First-principles data

Q: What does rVV10 give for Nb₂WS₆ [C2/m, monoclinic] (remark: doubtful)?
A: The electronic density of states near the Fermi level (within about 0.2 eV) is 0.354 states/eV per atom.